When rubidium chloride in Pm-3m ([110] axis strained uniaxially by +1.2%) is calculated with PBEsol, the softest optical mode frequency at q = 0 (negative if unstable) is 93.79 cm⁻¹ and the average high-frequency dielectric constant is 2.744. As measured, unstrained RbCl (Fm-3m) has an electronic permittivity of 2.19.
When wurtzite SiGe in P6_3mc is calculated with GFN1-xTB (tight binding), the softest optical mode frequency at q = 0 (negative if unstable) is 62.06 cm⁻¹.
We ran PBE on half-Heusler SnPdZr (ε_biax = +1.5% in the (111) plane) and found that its softest optical mode frequency at q = 0 (negative if unstable) is 160.3 cm⁻¹.
When cubic LaAlO3 in Pm-3m (-4.5% uniaxial strain along [111], other dimensions held) is calculated with SevenNet-l3i5 (machine-learned potential), the softest optical mode frequency at q = 0 (negative if unstable) is 134.6 cm⁻¹.